Q: What does r²SCAN+rVV10 give for rhombohedral USc$_3$Na$_3$Te$_8$ (#166)?
A: The minimum scandium–tellurium bond distance d$_{min}$ is 2.94 Å, the minimum uranium–tellurium bond distance d$_{min}$ is 3.07 Å and the minimum sodium–tellurium bond distance d$_{min}$ is 3.18 Å.

Q: What does r²SCAN give for Ra3Si2B6O16 (P-1)?
A: The minimum boron–oxygen bond distance d$_{min}$ is 1.33 Å, the minimum silicon–oxygen bond distance d$_{min}$ is 1.62 Å and the minimum radium–oxygen bond distance d$_{min}$ is 2.76 Å.